| formula | symmetry | system | functional | remark | result |
|---|---|---|---|---|---|
| ε-HfH₂ | I4/mmm | - | PBEsol | - | density of states within about 0.4 eV of the Fermi level 0.187 states/eV per atom |
| Hg₂SiGeN₄ | P3m1 | SL with (m, n) = (1, 1) | r2SCAN | doubtful | density of states within about 0.4 eV of the Fermi level 0.090 states/eV per atom |
| ordered EuSe₀.₅Te₀.₅ | P4/mmm | - | PBE | - | density of states within about 0.4 eV of the Fermi level 0.173 states/eV per atom; spin polarisation near the Fermi level 83.51 %; largest spin moment on one atom 7.029 μB |
| Hf4Pt2AlGa | Pmmm | 1 + 1 superlattice | LDA | - | density of states within about 0.4 eV of the Fermi level 0.840 states/eV per atom |
| VTiMoNbSi₄ | Pmm2 | SL with (m, n) = (2, 2) | PBEsol | - | density of states within about 0.4 eV of the Fermi level 0.589 states/eV per atom |
| Ag | Fm3̄m | - | PBEsol | doubtful | density of states within about 0.4 eV of the Fermi level 0.261 states/eV per atom |
| Cu3TeSe | P4mm | 1 + 1 superlattice | PBEsol | - | density of states within about 0.4 eV of the Fermi level 0.397 states/eV per atom |
| ordered PdSi₀.₅Ge₀.₅ | Pmc2₁ | SL with (m, n) = (1, 1) | PBEsol | - | density of states within about 0.4 eV of the Fermi level 0.278 states/eV per atom |
| ReMoS₂Se₂ | Cm | - | r2SCAN | - | density of states within about 0.4 eV of the Fermi level 0.382 states/eV per atom |
| NbTa₂N₃ | P6̄ | - | r2SCAN | - | density of states within about 0.4 eV of the Fermi level 0.105 states/eV per atom |
| 1T-TiS₂ | P3̄m1 | - | LDA | - | density of states within about 0.4 eV of the Fermi level 0.230 states/eV per atom |
| body-centered cubic W | - | - | WC | - | density of states within about 0.4 eV of the Fermi level 0.478 states/eV per atom |
| Ti2GaC MAX phase | P63/mmc | - | SCAN | - | density of states within about 0.4 eV of the Fermi level 0.340 states/eV per atom |
| HgInNaSr | P4/mmm | SL with (m, n) = (2, 2) | r2SCAN | - | density of states within about 0.4 eV of the Fermi level 0.573 states/eV per atom |
| FeB-type HfSi | Pnma | - | PBE | - | density of states within about 0.4 eV of the Fermi level 0.277 states/eV per atom |
| TiWAl4 | F-43m | - | PBE | - | density of states within about 0.4 eV of the Fermi level 0.714 states/eV per atom |
| ScLi | P4/nmm | SL with (m, n) = (4, 4) | LDA | - | density of states within about 0.4 eV of the Fermi level 1.113 states/eV per atom |
| MoHfCN | P3m1 | SL with (m, n) = (3, 3) | optB88-vdW | - | density of states within about 0.4 eV of the Fermi level 0.589 states/eV per atom |
| MnNi | P6̄m2 | - | WC | doubtful | density of states within about 0.4 eV of the Fermi level 1.485 states/eV per atom |
| NiPtGe₂ | Pmc2₁ | - | PBEsol | - | density of states within about 0.4 eV of the Fermi level 0.307 states/eV per atom |
| Ta₂W₂S₃Te₃Se₂ | P3m1 | - | vdW-DF | - | density of states within about 0.4 eV of the Fermi level 0.468 states/eV per atom |
| Pb | Fm3̄m | - | LAK | doubtful | density of states within about 0.4 eV of the Fermi level 0.542 states/eV per atom |
| Al₂Co₄WTi | P4/mmm | SL with (m, n) = (1, 1) | PW91 | - | density of states within about 0.4 eV of the Fermi level 0.673 states/eV per atom; spin polarisation near the Fermi level 38.12 %; largest spin moment on one atom 0.948 μB |
| ordered Nb₀.₅Ta₀.₅Si₂ | F222 | - | r2SCAN | - | density of states within about 0.4 eV of the Fermi level 0.271 states/eV per atom |
| TaC | P6̄2m | - | LAK | - | density of states within about 0.4 eV of the Fermi level 0.462 states/eV per atom |
| Fe₃Mn₃Ge₂ | P6̄m2 | - | PBE | - | density of states within about 0.4 eV of the Fermi level 0.942 states/eV per atom; spin polarisation near the Fermi level 10.05 %; largest spin moment on one atom 1.747 μB |
| NbTaAsP | Imm2 | - | r2SCAN | - | density of states within about 0.4 eV of the Fermi level 0.210 states/eV per atom |
| Ir₂Zr | Fd3̄m | - | PBE | - | density of states within about 0.4 eV of the Fermi level 0.924 states/eV per atom |
| ordered Hf₀.₅Zr₀.₅H₂ | R3̄m | - | r2SCAN | - | density of states within about 0.4 eV of the Fermi level 0.264 states/eV per atom |
| MoTiS₄ | P6̄m2 | - | rev-vdW-DF2 | - | density of states within about 0.4 eV of the Fermi level 0.223 states/eV per atom |
| TiHfCN | P4/mmm | - | PBEsol | - | density of states within about 0.4 eV of the Fermi level 0.302 states/eV per atom |
| NbTa₂C₃ | P6̄2m | - | PBE | - | density of states within about 0.4 eV of the Fermi level 0.739 states/eV per atom |